Simulation summary

ordered Hf<sub>0.25</sub>Zr<sub>0.25</sub>Ti<sub>0.5</sub>O<sub>2</sub> in P2<sub>1</sub>, superlattice with 2/2 periodicity; GGA-PBEsol (remark: doubtful); hole effective mass (harmonic mean over directions): 1.686 m0